## MgSnVO$_3$F$_3$ (#29)
DFT (r2SCAN) results
volume per atom: 11.2 Å^3/atom

## CsTlCu$_2$O$_2$ (#59)
r2SCAN+U results
volume per atom: 22.5 Å^3/atom

## Mo6IrSi (Pm-3)
DFT-PBEsol results
volume per atom: 14.8 Å^3/atom

## Ba$_3$Al$_2$Sb$_4$ (#15)
hybrid DFT (HSE06) results
volume per atom: 36.3 Å^3/atom